compound & space group & theory & V/N [Å³/atom] \\
\hline
LaBiOSe$_2$ & P4/nmm, no. 129 & PET-OMat-S (machine-learned potential) & 25.7 \\
ordered Sn$_{0.5}$Si$_{0.5}$O$_2$ & C2, no. 5 & GGA-PBE & 18.3 \\
Ge$_5$Si$_2$C & P3m1, no. 156 & GGA-PBEsol & 19.3 \\
PdNiSi2 & Pmmn & GGA-PBEsol & 12.7 \\